First-principles data

formula & symmetry & case & method & remark & result \\
\hline
CuCo & P-6m2 & +2% uniaxial strain along [11-20], other dimensions held & DFT-LDA & - & calculated band gap Eg 0.00 eV \\
InSc2YN4 & P2/m & +2.4% biaxial strain in the (001) plane & PET-OMAD-S (machine-learned potential) & - & V/N 12.7 Å³ per atom \\
Mg2SSe & P63mc & - & SevenNet-l3i5 (machine-learned potential) & - & heat of formation -1.32 eV atom⁻¹ \\
AlN & F-43m & on the lattice of GaN & GGA-PBEsol & doubtful & hole effective mass mh* harmonically averaged over directions 0.599 m_0 \\